compound	case	method	remark	Et − Ev (+2/+1), Si0.5Ge0.5 [eV]	Et − Ev (+1/0), Si0.5Ge0.5 [eV]
V_Si near the fully strained Si0.5Ge0.5/Si(001) heterointerface	d = 3.4 Å into Si from interface 1, 4 bonded Si neighbours	TASK	one site in one model; one charge is only metastable; the same calculation in HSE06 missed its lab check	-0.49	-0.38